Simulation summary

crystal & case & functional & remark & excess stress per face along the cell's 5.06 Å edge (positive if tensile) [N/m] & excess stress per face perpendicular to the cell's 5.06 Å edge (positive if tensile) [N/m] & magnitude of the shear excess stress per face along the cell's 5.06 Å edge [N/m] \\
\hline
free-standing Hf0.5Zr0.5O2 slab (parent phase: tetragonal P42/nmc, orientation: (001), cation layers: 2) & indexed using lattice parameters 3.6, 3.6 and 5.2 Å, alternating planes of hafnium and zirconium, uptake of 2 H2O per 26 Å² cell on each face & r²SCAN+rVV10 & not checked against measurements; the film left that phase as it relaxed, and what it became depends on the search & -1.47 & -2.96 & 0.02 \\
isolated slab with 4 metal-atom layers built from bulk ferroelectric Pca21 ZrO2 in the (001) orientation & polar axis ∥ c, H2O coverage of 2 per 27 Å² cell on each face, face signs from as-cut P & r²SCAN+rVV10 & not checked against measurements; the film left that phase as it relaxed, and what it became depends on the search & -3.19 & -3.84 & 0.02 \\